formula  symmetry  method  result
TlEuS2  R-3m, rhombohedral  r2SCAN+rVV10  states at Fermi level with spin-orbit coupling 0.66 per eV per atom
Mg3RuPt12  P4/mmm, tetragonal  r2SCAN  states at Fermi level with spin-orbit coupling 0.84 per eV per atom; cohesive energy with spin-orbit coupling 5.01 eV/atom
AgSnSi2Te6  C2/c, monoclinic  r2SCAN+rVV10  states at Fermi level with spin-orbit coupling 0.41 per eV per atom
Sc2SnO  Pnma, orthorhombic  r2SCAN  states at Fermi level with spin-orbit coupling 0.43 per eV per atom
La4Au2N  Cmce, orthorhombic  r2SCAN  states at Fermi level with spin-orbit coupling 0.68 per eV per atom
Sc2HfNiIr2Al3  Amm2, orthorhombic  r2SCAN  states at Fermi level with spin-orbit coupling 0.58 per eV per atom; cohesive energy with spin-orbit coupling 5.57 eV/atom
Ba2CuHfSe5  Cmc2_1, orthorhombic  r2SCAN+rVV10  states at Fermi level with spin-orbit coupling 0.40 per eV per atom
Au2ZnGa  C2/c, monoclinic  r2SCAN  states at Fermi level with spin-orbit coupling 0.28 per eV per atom